Calculated properties

compound & symmetry & theory & remark & energy of mixing from CaGe2O5 and SrGe2O5 in the P-1 structure [meV/atom] \\
\hline
SrCaGe₄O₁₀ & P1, #1 & WC & doubtful: it includes the strain energy of another functional's geometry & 1.500 \\